DFT results

compound, system, functional, nearest-neighbor Al-Ir distance (shortest) [Å], "min. Al-Al interatomic distance, d_min [Å]", q_Bader(Al solute) [e], solute-induced expansion normal to the boundary (relative to the clean boundary) [Å]
Al at the Σ3 (112)[1-10] symmetric tilt grain boundary in fcc Ir, "substituting for Ir, 5.52 solute atoms per nm²", DFT-r2SCAN, 2.57, 2.72, 2.27, -0.07